a Ga vacancy near the interface of Al2O3 on GaN(0001), 1.6 Å into the GaN from interface 2, the N face, (000-1), of GaN against Al2O3, at a site bonded to 4 N / hybrid DFT (HSE06) (remark: one site in one model; shallow levels aren't counted; the defect moves or rebonds away from this site) / stable defect charge at E_F − E_V = 0, with E_V that of GaN 4 e / lowest-energy charge state with the Fermi level at the GaN CBM -3 e
interface-adjacent H interstitial at the coherent Al0.25Ga0.75N/GaN(0001) heterointerface, 5.0 Å into the Al0.25Ga0.75N from interface 1, the Ga face, (0001), of GaN against Al0.25Ga0.75N, bonded to 1 N at charge +1, bonded to 1 Al + 2 Ga at charge -1 / DFT (r2SCAN) (remark: one site in one model; shallow levels aren't counted) / stable defect charge at E_F − E_V = 0, with E_V that of GaN 1 e / lowest-energy charge state with the Fermi level at the GaN CBM -1 e
oxygen vacancy near the SiO2/GaN(1-100) interface, 2.2 Å deep in the a-SiO2 layer measured from interface 2, bonded to 2 Si / TASK (remark: one site in one model; shallow levels aren't counted) / stable defect charge at E_F − E_V = 0, with E_V that of GaN 2 e / lowest-energy charge state with the Fermi level at the GaN CBM 0.00 e
V_N near the interfaces of Si3N4 on polar-terminated GaN, GaN(0001)/a-Si3N4, Ga face, interface 1, 3.7 Å into a-Si3N4, site coordinated by 3 Si / HISS (remark: one site in one model; shallow levels aren't counted; the defect moves or rebonds away from this site; includes a wider rearrangement of the stack) / stable defect charge at E_F − E_V = 0, with E_V that of GaN 1 e / lowest-energy charge state with the Fermi level at the GaN CBM -1 e
a Ga dangling bond (backed by three N) with Si in place of the Ga near the interface of Al2SiO5 on GaN(0001), 0.8 Å into the GaN from interface 1, the Ga face, (0001), of GaN against Al2SiO5 / hybrid DFT (HSE06) (remark: one site in one model; shallow levels aren't counted) / stable defect charge at E_F − E_V = 0, with E_V that of GaN 2 e / lowest-energy charge state with the Fermi level at the GaN CBM 0.00 e
three-Ga-backed N dangling-bond trap near the HfO2-on-GaN(0001) interface, at a depth of 1.3 Å in GaN, measured from interface 2 between its N face (000-1) and HfO2 / HISS (remark: one site in one model; shallow levels aren't counted; the defect moves or rebonds away from this site) / stable defect charge at E_F − E_V = 0, with E_V that of GaN 1 e / lowest-energy charge state with the Fermi level at the GaN CBM -1 e